DFT results

ZnSiBi2 (space group I-42d) by PBEsol -> N(E) within ~0.2 eV of EF 0.053 states/eV per atom
Co5Si (space group Cmmm) by PBEsol -> N(E) within ~0.2 eV of EF 1.207 states/eV per atom, spin polarization ratio near the Fermi energy -36.42 %, isotropic shear modulus μ (Hill approximation) 103.4 GPa, Young's modulus (Voigt–Reuss–Hill average) 270.0 GPa, largest local magnetic moment (spin contribution) 1.295 μB, VRH Poisson's ratio 0.306